First-principles data

Q: What does PBEsol on r2SCAN geometries give for an additional titanium atom in the amorphous Zr<sub>41</sub>Si<sub>11</sub>N<sub>48</sub> matrix (inserted into the largest voids, then relaxed, average over sites) (remark: the same calculation in r2SCAN missed its lab check; a learned potential made the glass; the electronic state varies in some hops; an estimate, as the glass settled further at some sites; single hops understate the barrier to diffusion)?
A: The dissolution energy at the saddle point of the lowest-barrier hop, relative to bulk Ti is 0.22 eV.

Task: estimate the r²SCAN result for an O atom (bonded to 3 In; to 3 In and 1 Zn without the defect; 3.95 Å from the defect) at an O vacancy (charge +2; the missing O was bonded to 3 In; nearest metals In at 2.3 Å, In at 2.4 Å, In at 2.5 Å, Zn at 3.2 Å and In at 3.4 Å) in amorphous phase of In-Ga-Zn-O with 2:1:2 cation stoichiometry (remark: such values missed their lab check; a learned potential made the glass; includes a lasting rearrangement of the glass).
Answer: C_Q(¹⁷O) 3.34 MHz and asymmetry η<sub>Q</sub> of the quadrupole coupling tensor 0.35